LaY$_{2}$BiTa$_{2}$O$_{12}$ [P2/c, no. 13]
functional: a fit to the RPA's screening (on r2SCAN's bands)
inverse range of the screening: 1.41 Å⁻¹